Computed values

* In2 Se2 Te1 in No. 12: r²SCAN+rVV10 pressure derivative of the band gap -14.2 meV/GPa, calculated hydrostatic deformation potential of the gap (dE_g/dlnV) 0.28 eV, calculated V(∂Eg^dir/∂V) -0.10 eV, inverse volume compressibility 19.5 GPa
* MnAl2TiO6 in R3: r²SCAN+U pressure derivative of the band gap -8.6 meV/GPa, calculated hydrostatic deformation potential of the gap (dE_g/dlnV) 1.81 eV, calculated V(∂Eg^dir/∂V) 1.86 eV, d ln M/d ln V 0.06, inverse volume compressibility 211 GPa